Task: estimate the r2SCAN ΔSCF on r2SCAN+rVV10 geometries result for an N atom (in a molecule with no bond to the surface; bonded to 2 C and Si; accepting an H bond from O) of intact adsorbed SiMe3(NMe2) on amorphous SiO2 with a surface OH density of 4.1 nm⁻² (areal coverage of 0.69 per square nanometer) (remark: its lab check passed, but had no case like this; one small patch, and a learned potential made the glass; the surface is metastable, as it has a lower form).
Answer: N 1s BE (vs. E_vac of the adsorbate-free surface, one-point calibration to experiment) 404.50 eV

Q: What does PBEsol ΔSCF on r2SCAN+rVV10 geometries give for a surface N atom (bonded to 2 Si, and to Hf of the adsorbate; 1.4 Å below the adsorbate-free surface's top heavy atom) beside the adsorbed product of the step N-H* + HfCl4 → N-HfCl3* + HCl on β-Si3N4 (0001) facet functionalized with NH2 at 6.0/nm² and NH at 6.0/nm² (areal coverage of 0.67 per square nanometer) (remark: its lab check passed, but had no case like this; the product may have lower forms)?
A: The N 1s BE (vs. E_vac of the adsorbate-free surface, one-point calibration to experiment) is 400.08 eV and the N 1s BE shift from the substrate signal is -0.47 eV.